- In2Se3-oct/MoS2 bilayer: r2SCAN+rVV10 with HSE06 band edges (remark: this method failed a lab check: barrier for holes) valence band lineup (bottom layer measured from the top layer) 0.567 eV
- PtS2 on HfSeS: r2SCAN+rVV10 with HSE06 band edges (remark: this method failed a lab check: barrier for holes) valence band lineup (bottom layer measured from the top layer) 0.756 eV
- SnSe2/HfNBr bilayer: r2SCAN+rVV10 with HSE06 band edges (remark: this method failed a lab check: barrier for holes) valence band lineup (bottom layer measured from the top layer) -0.484 eV
- SnSe/In2Se3-oct bilayer: r2SCAN+rVV10 with HSE06 band edges (remark: unreliable, as it has next to no gap; this method failed a lab check: barrier for holes) valence band lineup (bottom layer measured from the top layer) -1.539 eV
- WSi2N4/WSeS bilayer: r2SCAN+rVV10 with HSE06 band edges (remark: this method failed a lab check: barrier for holes) valence band lineup (bottom layer measured from the top layer) -0.215 eV
- Mo0.5W0.5Te2 on ZrS2: r2SCAN+rVV10 with HSE06 band edges (remark: unreliable, as it has next to no gap; this method failed a lab check: barrier for holes) valence band lineup (bottom layer measured from the top layer) -1.870 eV
- SnS2/Mo0.75W0.25S2 bilayer: r2SCAN+rVV10 with HSE06 band edges (remark: this method failed a lab check: barrier for holes) valence band lineup (bottom layer measured from the top layer) 1.231 eV
- PtS2 on MoO3: r2SCAN+rVV10 with HSE06 band edges (remark: unreliable, as it has next to no gap; this method failed a lab check: barrier for holes) valence band lineup (bottom layer measured from the top layer) -2.579 eV
- SnSe/PtSe2 bilayer: r2SCAN+rVV10 with HSE06 band edges (remark: this method failed a lab check: barrier for holes) valence band lineup (bottom layer measured from the top layer) -0.873 eV
- GaSe/MoSi2N4 bilayer: r2SCAN+rVV10 with HSE06 band edges (remark: this method failed a lab check: barrier for holes) valence band lineup (bottom layer measured from the top layer) 0.334 eV
- SnSb2Te4/PbI2 bilayer: r2SCAN+rVV10 with HSE06 band edges (remark: this method failed a lab check: barrier for holes) valence band lineup (bottom layer measured from the top layer) -1.806 eV
- PdS2/MoSeS bilayer: r2SCAN+rVV10 with HSE06 band edges (remark: this method failed a lab check: barrier for holes) valence band lineup (bottom layer measured from the top layer) -0.057 eV
- InSe/MoSi2N4 bilayer: r2SCAN+rVV10 with HSE06 band edges (remark: this method failed a lab check: barrier for holes) valence band lineup (bottom layer measured from the top layer) 0.469 eV
- GaSe on MgAl2S4: r2SCAN+rVV10 with HSE06 band edges (remark: this method failed a lab check: barrier for holes) valence band lineup (bottom layer measured from the top layer) 0.386 eV
- PdS2 on HfSSe: r2SCAN+rVV10 with HSE06 band edges (remark: this method failed a lab check: barrier for holes) valence band lineup (bottom layer measured from the top layer) 0.032 eV
- Mo0.75W0.25S2/MoS2 bilayer: r2SCAN+rVV10 with HSE06 band edges (remark: this method failed a lab check: barrier for holes) valence band lineup (bottom layer measured from the top layer) -0.092 eV
- Mo0.5W0.5Se2/PtS2 bilayer: r2SCAN+rVV10 with HSE06 band edges (remark: this method failed a lab check: barrier for holes) valence band lineup (bottom layer measured from the top layer) -1.381 eV
- GaS on WSi2N4: r2SCAN+rVV10 with HSE06 band edges (remark: this method failed a lab check: barrier for holes) valence band lineup (bottom layer measured from the top layer) 1.126 eV
- HgI2 on GeI2: r2SCAN+rVV10 with HSE06 band edges (remark: this method failed a lab check: barrier for holes) valence band lineup (bottom layer measured from the top layer) 0.200 eV
- Mo0.5W0.5Te2/HfS2 bilayer: r2SCAN+rVV10 with HSE06 band edges (remark: unreliable, as it has next to no gap; this method failed a lab check: barrier for holes) valence band lineup (bottom layer measured from the top layer) -1.847 eV
- PtSSe/WS2 bilayer: r2SCAN+rVV10 with HSE06 band edges (remark: this method failed a lab check: barrier for holes) valence band lineup (bottom layer measured from the top layer) 0.163 eV